Calculated properties

| Compound | Space group | experiment | Method | Result |
|---|---|---|---|---|
| ferroelectric NaNO2 | - | optical gap 3.14 eV (single crystal, 298 K, approximate, optical absorption edge) | DD-r2SCANH | calculated E_gap 7.7 eV |
| Sr2FeO3Br | P4/nmm | - | r2SCAN meta-GGA | ρ_calc 4.96 g/cm^3; energy relative to the most stable decomposition products -18 meV atom⁻¹; cohesive energy Ec 5.12 eV atom⁻¹ |
| Cu3 Ta1 Te4 | P-43m, No. 215 | - | GGA-PBE | net magnetization 0.0 μ_B/atom |
| Mg1 Sc1 Se4 Y1 | Imma, No. 74 | - | r2SCAN meta-GGA | cell volume per atom 26 Å^3/atom |